Computed values

| Compound | Symmetry | Functional | Remark | K/G | Longitudinal wave speed c$_{L}$ [km s⁻¹] | Sound velocity v$_{T}$ (shear mode) [km s⁻¹] | Average sound speed v$_{avg}$ [km s⁻¹] | Debye temperature [K] | Minimum lattice thermal conductivity κ$_{min}$ [W/m·K] |
|---|---|---|---|---|---|---|---|---|---|
| Sr2PdAl3 | P63/mmc | r2SCAN | metallic, and in good metals electrons carry most of the heat | 1.52 | 4.85 | 2.87 | 3.18 | 335 | 0.74 |